DFT results

crystal  space group  functional  result
tetragonal La2VZnN  P4/mmm, no. 123  r²SCAN  real part of the dielectric constant at a wavelength of 633 nm 0.25; ε_2 at 633 nm 19
monoclinic C6H12ClNO3  P2_1, no. 4  r²SCAN+rVV10  mean atoms-in-molecules (AIM) charge on C 0.48 e; mean atoms-in-molecules (AIM) charge on H 0.22 e; mean atoms-in-molecules (AIM) charge on O -1.18 e; mean atoms-in-molecules (AIM) charge on N -1.15 e; mean atoms-in-molecules (AIM) charge on Cl -0.76 e
Sr2Pt4GeAs3  P-4m2  r²SCAN  Bader volume averaged over Sr sites 17.7 Å3; Bader volume averaged over Pt sites 22.9 Å3; Bader volume averaged over Ge sites 16.5 Å3; Bader volume averaged over As sites 18.5 Å3
La2NiN2  I4/mmm  r²SCAN  distance between the nearest nickel and nitrogen atoms 1.87 Å; distance between the nearest lanthanum and nitrogen atoms 2.39 Å
orthorhombic Zr5Ga6  Cmmm, no. 65  r²SCAN  real part of the dielectric constant at a wavelength of 633 nm 2.7; ε_2 at 633 nm 16
orthorhombic FrEuI3  Cmcm, no. 63  r²SCAN+rVV10  m_e* (DOS) 0.49 m₀; 300 K effective density of conduction-band states N_C 8.6e+18 per cm³; CB1–CB2 separation within the CBM spin channel 0.02 eV; exchange splitting between the conduction band minima of the two spin channels 0.42 eV; m_h* 40 m₀; DOS effective mass m*_DOS (holes) 22 m₀
monoclinic Na2AgPaSe4  P2/m, no. 10  r²SCAN+rVV10  ΔE(VB1–VB2) 0.33 eV
orthorhombic Mo2OsB2  Pnnm, no. 58  r²SCAN  ρλ along the worst axis 17.6 ×10⁻¹⁶ Ω m²
orthorhombic NbNi5Pt2  Pbam, no. 55  r²SCAN  net spin magnetisation including spin-orbit coupling 1.89 μB per formula unit
orthorhombic K2RhBr5  Cmcm, no. 63  r²SCAN+rVV10  mean atoms-in-molecules (AIM) charge on K 0.86 e; mean atoms-in-molecules (AIM) charge on Rh 0.71 e; mean atoms-in-molecules (AIM) charge on Br -0.48 e
Mg2AuBi  P4/mmm  r²SCAN  unscreened free-electron (Drude) plasma energy 8.15 eV; minimum unscreened plasma energy over polarizations 7.10 eV; energy of the lowest-lying plasmon 12.18 eV; −ε′/ε″ (633 nm) 1.9; absorptance averaged over the solar spectrum in the opaque limit 19 %; daylight transmission at 10 nm thickness 31 %
rhombohedral RbAg2YCl6  R3, no. 146  r²SCAN+rVV10 shifted to the HSE06 gap  long-wavelength refractive index 1.79; electronic part of the relative permittivity (ε_el) 3.22; index of refraction at 589 nm 1.83; double refraction at long wavelengths 0.006; birefringence (λ = 589 nm) 0.007; Abbe number 33
rhombohedral LaCeN2  R-3m, no. 166  r²SCAN  calculated band-gap energy 0.0 eV
tetragonal Sc4PtZn3  P4/mmm, no. 123  r²SCAN  hyperbolic window width 0.00 eV; interband ε_2 averaged over 800–2500 nm 16
tetragonal ZrTaSn  I4/mmm, no. 139  r²SCAN  CIELAB lightness L* 76; a* coordinate in CIELAB color space 3; color parameter b* 2; CIELAB chroma 4
rhombohedral germanium selenide (GeSe)  R-3m, no. 166  r²SCAN+rVV10  occupation n_4s per Ge atom 1.6; Ge 4s-band center vs. E_F (occupied states) -8.68 eV; occupation n_4p per Ge atom 2.2; occupation n_4p per Se atom 4.3; Se 4p-band center vs. E_F (occupied states) -4.24 eV